* (2×1)-reconstructed Si₀.₅Ge₀.₅(100) surface with one H bonded to each dimer atom and 4.9 HCl per nm² added afterward, recoil ejection of GeH2 from the surface, kick along the outward normal to the group GeH2 as a whole, which has 1 Ge-Si and 1 Ge-Ge bonds to the surface and whose Ge lies 3.36 Å below the highest atom, 1.22 nm² cell at 0 K, one trajectory after a recoil of 5.831 eV: r2SCAN molecular dynamics magnetic moment summed over the atomic spheres of the GeH₂ at 13.99 fs 0.00 Bohr magnetons, magnetic moment summed over the atomic spheres of the GeH₂ at 29.39 fs 0.00 Bohr magnetons, magnetic moment summed over the atomic spheres of the GeH₂ at 49.19 fs 0.00 Bohr magnetons, magnetic moment summed over the atomic spheres of the GeH₂ at 77.79 fs 0.00 Bohr magnetons, magnetic moment summed over the atomic spheres of the GeH₂ at 123.2 fs 0.00 Bohr magnetons, magnetic moment summed over the atomic spheres of the GeH₂ at 180.55 fs 0.00 Bohr magnetons